Computed values

BaTiAs2O8 (space group P-3) | GGA-PBEsol (remark: doubtful) | me* 2.10 m_0
ordered PbS0.75Te0.25 (space group C2/m), +1.5% uniaxial strain along [100], other dimensions held | r²SCAN | me* 0.17 m_0